bilayer GaSe-type In₂SSe, AbbA CbbC stacking, top layer flipped relative to the bottom one so that S faces S, top layer S-In-In-Se from the bottom, stacking sequence read from the bottom up, capital letters denote anions by LDA (remark: not checked against measurements) => calculated band gap 1.20 eV
monoclinic (P21/c) ZrO₂ with Sc on 3.12% of cation sites and H on 1.56% of anion sites, no applied stress, one SQS realization with cell contents Zr₃₁ScO₆₃H by r2SCAN+rVV10 (remark: not checked against measurements) => shortest edge of the pseudocubic cell 5.133 Å, middle edge of the pseudocubic cell 5.220 Å, longest edge of the pseudocubic cell 5.298 Å
amorphous Si3N4 with 4.3 F and 4.3 NH per nm², etch step (*N)2(*NH)SiF + HF(g) → (*N)2SiF2···*NH2 (HF adding across the Si-N back bond (to *NH)), at the Si that starts bonded to F at 1.59, N at 1.69, N at 1.80 and N at 1.84 Å, 1.16 nm² cell by RPBE//r2SCAN+rVV10 (remark: r2SCAN+rVV10 missed its lab check on barriers; its edge-sharing tetrahedra may be unusually reactive; one patch of a glass that a learned potential made; one site of one small amorphous model; the surface is metastable, as it has a lower form) => activation barrier (from the adsorbed state) 1.84 eV, transition-state energy (relative to the separated reactants) 1.60 eV
borophosphosilicate glass (Si₂₈B₆P₄O₇₅, B:P:Si = 3:2:14), reaction B-O + H2S → B-SH + H-O of one molecule with one B-O bond, one typical site, d(B–O) = 1.35 Å, ∠B–O–Si = 142°, attacked B coordination 3 O, leaving O coordination 1 B + 1 Si by rev-vdW-DF2 on r2SCAN+rVV10 geometries (remark: the same calculation in r2SCAN+rVV10 missed its lab check on reaction energies; the glass is a bond-switching model) => reaction energy (from the free gas and the empty glass, negative if favourable) 0.88 eV